First-principles data

La on Hf's site next to W on Hf's site in HfZrO4 (Pc) (polar orthorhombic phase, Hf and Zr in alternate (001) planes, charge -2, spin 3/2, about C1 symmetry, nucleus: O with 2 Zr at 2.06 to 2.19 Å, 1 W at 2.16 Å and 1 La at 2.47 Å, 2.16 Å from the atom with the most spin) was studied in hybrid DFT (HSE06), where its principal ¹⁷O hyperfine value (smallest in size) equals -0.79 MHz, its principal ¹⁷O hyperfine value (middle in size) equals -3.95 MHz, its principal ¹⁷O hyperfine value (largest in size) equals -6.39 MHz and its core-polarization part of the isotropic ¹⁷O hyperfine coupling equals 1.17 MHz. the gas-phase dissociative ionization e⁻ + Y(OH)(OiPr)2 → Y(OH)(OiPr)⁺ + OiPr + 2 e⁻ was studied in r2SCAN-D4//ωB97X-D3(BJ) (remark: not checked against measurements), where its thermochemical threshold energy at 0 K equals 10.02 eV. Within RPBE, substitutional W on the Al site at the Σ5(210)[001] symmetric tilt grain boundary of CsCl-type RuAl (solute coverage 0.84 atoms/nm²) (remark: not checked against measurements; the solute's site lies off the boundary plane) is found to have a segregation energy from the same sort of site in bulk RuAl (negative if bound) (most stable site) of 0.12 eV. Within HSE06 on r2SCAN geometries, an O atom (bonded to 2 Ga and 1 Zn; 3.46 Å from the defect) at interstitial H (charge -1; as a hydroxyl; nearest metals Zn at 2.5 Å, Ga at 2.5 Å, Zn at 2.6 Å, Ga at 2.7 Å and Zn at 2.8 Å) in amorphous Ga-Zn mixed oxide with a molar Ga-to-Zn ratio of 1:2 (remark: such values missed their lab check; a learned potential made the glass; it may ionize in a larger cell; metals trap two of the electrons, and in HSE06 such forms are almost never as stable as charge +1) is found to have a quadrupole coupling C_Q of ¹⁷O of 5.86 MHz. Mg at the Ir(111)‖3C-SiC(111) coincidence interface, SiC being Si-terminated (areal solute density 1/0.77 nm⁻², commensurate 4:3 surface cells, θ = 30°, ε(SiC) = 1.9%, 1.9%) was studied in DFT (r2SCAN) (remark: not checked against measurements; an idealized interface, with no sites tried inside the SiC), where its segregation energy from a substitutional site in bulk Ir (negative if bound) (most stable site) equals -0.62 eV. Within r2SCAN+rVV10, perovskite (CaTiO3)_8 containing 6 substitutional Pb at Ca positions (one quasi-random cell, stress-free, space group Pmm2) (remark: not checked against measurements; functionals give different forms of the perovskite cell) is found to have a largest displacement of O from its ideal site of 0.28 Å. the gas-phase dissociation SbCl2(OiPr)⁻ → SbCl2 + OiPr⁻ was studied in ωB97M-V//ωB97X-D3(BJ) (remark: not checked against measurements), where its dissociation energy at 0 K equals 2.93 eV. An O atom (bonded to 1 In, 1 Ga and 1 Zn; 2.87 Å from the defect) at an O vacancy (charge 0; the missing O was bonded to 1 Ga and 3 Zn; nearest metals Ga at 1.6 Å, Zn at 1.7 Å, Zn at 1.8 Å, Zn at 2.7 Å and Zn at 3.0 Å) in amorphous In-Ga-Zn oxide (In:Ga:Zn = 1:3:6) was studied in DFT (r2SCAN) (remark: such values missed their lab check; a learned potential made the glass), where its quadrupole coupling C_Q of ¹⁷O equals 4.19 MHz and its field-gradient asymmetry η equals 0.60.